Calculated properties

We ran r2SCAN molecular dynamics on the recoil ejection of HfF from the surface of fluorinated monoclinic HfO2(-111), with 18.3 F per nm², then modified (O replaced by 2 F: 2.3 per nm²) (single trajectory, 11.92 eV kick to the whole HfF group along the outward normal (4 Hf-F and 1 Hf-O surface bonds, Hf 2.01 Å below the topmost atom), 1.31 nm² cell at 0 K, fragment taken as the kicked atoms with the ligands they carried, less any lost on the way) and found that its peak restoring force F<sub>max</sub> on the ejecting fragment is 7.86 eV/Å and its rise of the departing fragment at the greatest force is 0.92 Å.